Calculated properties

compound	symmetry	system	experiment	functional	remark	result
SrB6	Pm-3m	-	formation enthalpy = -50.4 kcal/mol (298 K)	SCAN	doubtful: it includes the strain energy of another functional's geometry	heat of formation -0.50 eV per atom
Pt3Se4S2	-	freestanding sheet	-	DFT (r2SCAN)	doubtful: it includes the strain energy of another functional's geometry	mixing energy relative to isostructural PtSe2 and PtS2 sheets 3.841 meV per atom